Simulation summary

TiCoAl2 (P4/mmm) | RPA@r2SCAN | heat of formation -0.44 eV/atom
Zr2Ti3MoC6 (No. 123) | DFT (PBEsol) | heat of formation -0.70 eV/atom
ordered InGa0.5Al0.5Sb0.5As2.5 (No. 8) | AM05 | heat of formation -0.11 eV/atom
SrAs2S4 (No. 1) | MS-PBEl | heat of formation -0.69 eV/atom
AuInGe (No. 216) | optB88-vdW | heat of formation 0.13 eV/atom
Ba2Y2O5 (No. 46) | MACE-MPA-0 (machine-learned potential) | heat of formation -3.20 eV/atom
Ge2Si2C (No. 160) | hybrid DFT (HSE06) | heat of formation 0.41 eV/atom
ordered IrPTe0.25S0.75 (No. 146) | r2SCAN+D3(BJ)-ATM | heat of formation -0.78 eV/atom